Calculated properties

When BaNiGe3 (space group I4mm) is calculated with DFT (r2SCAN), the unscreened plasma frequency is 4.47 eV, the root-mean-square Fermi velocity is 6.74 ×10⁵ m/s, the ρ·λ is 17.4 ×10⁻¹⁶ Ω m², the lowest Drude plasma frequency is 3.76 eV, the maximum Drude plasma frequency is 4.79 eV and the resistivity × MFP along the best axis is 15.6 ×10⁻¹⁶ Ω m².
When SrMg2Zn2Si2 (space group R-3m, no. 166) is calculated with DFT (r2SCAN), the unscreened plasma frequency is 4.94 eV, the root-mean-square Fermi velocity is 8.91 ×10⁵ m/s, the ρ·λ is 18.8 ×10⁻¹⁶ Ω m², the lowest Drude plasma frequency is 2.29 eV, the maximum Drude plasma frequency is 5.83 eV and the resistivity × MFP along the best axis is 13.7 ×10⁻¹⁶ Ω m².